MnCoGe in Pnma, (001) surface, 10.5 Å film by HSE06 (remark: doubtful) => work function φ 4.49 eV
SrCaAg in C2/m, (001) surface, 14.5 Å film by GGA-PBEsol => work function φ 2.70 eV
MgHfZrAg in P4mm, (110) surface, 4.5 Å thick layer by r²SCAN => work function φ 3.60 eV
AuAg4Al in Cmmm, (100) surface, 7.8 Å thick layer by GGA-PBEsol => work function φ 4.51 eV
UNI in P4/nmm, sheet, 1 layer by r²SCAN+D3(BJ) (remark: doubtful) => work function φ 4.43 eV
Fe3Co2Pt4Ni in Pmm2, (110) surface, 4.3 Å thick layer by GGA-PBEsol => work function φ 5.22 eV
Ru5Rh in R32, (10-10) surface, 6.7 Å thick layer by HSE06 => work function φ 4.52 eV
Hf8Sn in I4/mmm, (101) surface, 7.8 Å thick layer by GGA-PBEsol => work function φ 3.63 eV
TaPt8 in I4/mmm, (110) surface, 5.9 Å thick layer by WC => work function φ 5.33 eV
TiV2C2 in R-3m, (11-20) surface, 10.3 Å thick layer by v2-sregTM => work function φ 3.63 eV
LiNbO3-type LiReO3, (11-20) surface, 5.1 Å thick layer by r²SCAN => work function φ 3.93 eV
Nb4SiBi2, (100)-oriented slab, thickness ≈ 10 Å, indices referred to the ordered cell, Ta substituted for the outermost Nb by r²SCAN => work function φ 4.43 eV